DFT results

* ordered KI0.5Br0.5 (space group P4/mmm, No. 123): DFT-PBE ΔH_mix relative to KI (Fm-3m) and KBr (Fm-3m) 16.10 meV atom⁻¹